DFT results

According to GGA-PBEsol, the Pt_Si[0] defect in alpha-diplatinum silicide (24-atom simulation cell, Pt-rich chemical potentials) has a defect formation enthalpy ΔH_f of 1.61 eV.